{"compound": "the gas-phase reaction CH3C(CH3)NCCH → CH3CNCCH + CH3", "method": "a collision-limit estimate on ωB97M(2)//PBE0-D3(BJ) with Lindemann falloff", "remark": "not checked against measurements", "log10(k_max / s⁻¹) at 300 °C in 100 Pa N2, with k_max an upper bound on the rate constant": -17.2}
{"compound": "gas-phase reaction Si3H8 → SiH3SiHSiH3 + H", "method": "a collision-limit estimate on r2SCAN-D4//PBE0-D3(BJ) with Lindemann falloff", "remark": "not checked against measurements", "log10(k_max / s⁻¹) at 300 °C in 100 Pa N2, with k_max an upper bound on the rate constant": -14.2}
{"compound": "gas-phase reaction (CH3)3CNH2 → CH3C(CH3)NH2 + CH3", "method": "a collision-limit estimate on ωB97M(2)//PBE0-D3(BJ) with Lindemann falloff", "remark": "not checked against measurements", "log10(k_max / s⁻¹) at 300 °C in 100 Pa N2, with k_max an upper bound on the rate constant": -12.3}
{"compound": "gas-phase reaction Al(Me-amd)(C2H5)2 → Al(Me-amd)(C2H5) + C2H5", "system": "Me-amd: N,N'-dimethylacetamidinate", "method": "a collision-limit estimate on r2SCAN-D4//PBE0-D3(BJ) with Lindemann falloff", "remark": "not checked against measurements", "log10(k_max / s⁻¹) at 300 °C in 100 Pa N2, with k_max an upper bound on the rate constant": -7.2}
{"compound": "the gas-phase reaction Ru(chd)(CO)3 → Ru(chd)(CO)2 + CO", "system": "chd: 1,3-cyclohexadiene", "method": "a collision-limit estimate on ωB97M-V//PBE0-D3(BJ) with Lindemann falloff", "remark": "not checked against measurements", "log10(k_max / s⁻¹) at 300 °C in 100 Pa N2, with k_max an upper bound on the rate constant": 4.0}
{"compound": "gas-phase reaction Ni(dmap)2 → Ni(CH3NCH2CH(CH3)O)(dmap) + CH3", "system": "dmap: 1-dimethylamino-2-propoxide", "method": "a collision-limit estimate on r2SCAN-D4//PBE0-D3(BJ) with Lindemann falloff", "remark": "not checked against measurements; a ground state's spin is unsure", "log10(k_max / s⁻¹) at 300 °C in 100 Pa N2, with k_max an upper bound on the rate constant": -1.0}
{"compound": "gas-phase reaction AlH(CH3)I → AlH(CH3) + I", "method": "a collision-limit estimate on PBE0-D3(BJ) with Lindemann falloff", "remark": "not checked against measurements", "log10(k_max / s⁻¹) at 300 °C in 100 Pa N2, with k_max an upper bound on the rate constant": -15.9}
{"compound": "gas-phase reaction Ni(Me-amd)2 → Ni(CH3NC(CH3)NCH2) + HMe-amd", "system": "HMe-amd: N,N'-dimethylacetamidine, Me-amd: N,N'-dimethylacetamidinate", "method": "transition-state theory on ωB97M(2)//PBE0-D3(BJ) with Lindemann falloff", "remark": "the same calculation in ωB97M-V missed its lab check on main-group rates; the saddle lies below the separated products; a ground state's spin is unsure; a bond opens before this saddle, over an unknown barrier", "log10(k_max / s⁻¹) at 300 °C in 100 Pa N2, with k_max an upper bound on the rate constant": -6.8}
{"compound": "gas-phase reaction Ti(N(CH3)2)2Cl2 → Ti(N(CH3)2)2Cl + Cl", "method": "a collision-limit estimate on CCSD(T)//PBE0-D3(BJ) with Lindemann falloff", "remark": "not checked against measurements", "log10(k_max / s⁻¹) at 300 °C in 100 Pa N2, with k_max an upper bound on the rate constant": -23.8}
{"compound": "gas-phase reaction SiHCl3 → SiHCl2 + Cl", "method": "a collision-limit estimate on r2SCAN-D4//PBE0-D3(BJ) with Lindemann falloff", "remark": "not checked against measurements", "log10(k_max / s⁻¹) at 300 °C in 100 Pa N2, with k_max an upper bound on the rate constant": -24.9}
{"compound": "gas-phase reaction Al(acac)I2 → Al(CH3C(O)CHC(CH2)O)I2 + H", "system": "acac: acetylacetonate", "method": "a collision-limit estimate on PBE0-D3(BJ) with Lindemann falloff", "remark": "not checked against measurements", "log10(k_max / s⁻¹) at 300 °C in 100 Pa N2, with k_max an upper bound on the rate constant": -17.5}
{"compound": "the gas-phase reaction MoOBr2 → MoOBr + Br", "method": "a collision-limit estimate on CCSD(T)//PBE0-D3(BJ) with Lindemann falloff", "remark": "not checked against measurements", "log10(k_max / s⁻¹) at 300 °C in 100 Pa N2, with k_max an upper bound on the rate constant": -19.7}